## Si(OEt)4 adsorbed on fluorinated rutile SnO2(110), with 4.7 terminal F and 4.7 bridging F per nm², 0.78 intact molecules per nm²
r²SCAN+rVV10 results
remark: the gap nearly closes, so it's sensitive to the cell and method
q_ads (Bader, net): 0.20 e
vacuum-level change caused by the adsorbate: -1.31 eV

## CF2 adsorbed on bare Nb(110), coverage 0.81 per nm², intact
r²SCAN+rVV10 results
remark: at best metastable, as a reacted form is lower in r2SCAN+rVV10
q_ads (Bader, net): -1.08 e
change in surface work function due to the adsorbate: 0.02 eV